With PBEsol, we obtain for ilmenite potassium metaantimonate (remark: without LO-TO splitting) a highest optical phonon frequency at Γ of 635 cm-1.